Calculated properties

compound  space group  system  functional  remark  result
NaLiMn2O4  P2  -3% [001] uniaxial strain, lateral dimensions fixed  PBEsol  -  directional harmonic mean hole mass ⟨1/mh*⟩⁻¹ 0.915 m₀; largest on-site spin moment 2.966 Bohr magnetons; E_strain 6.317 meV atom⁻¹; stress along the uniaxial loading direction (positive for tension) -6.999 GPa
Sr2ZrPbO6  P4/mmm  -  PBEsol  doubtful  directional harmonic mean hole mass ⟨1/mh*⟩⁻¹ 1.237 m₀